First-principles data

polar orthorhombic HfO2 whose cation sites are 12.5% La and 6.25% Si, with 3.12% of the O sites vacant to compensate, stress-free, Hf26La4Si2O62 SQS supercell, one configuration | DFT (PBEsol) (remark: not checked against measurements) | lattice constant a: 5.253 Å | lattice constant b: 5.104 Å | lattice constant c: 5.121 Å